DFT results

| Crystal | Space group | Method | E_coh [eV per atom] |
|---|---|---|---|
| SnZnS2 | P3m1 | AFQMC | 3.376 |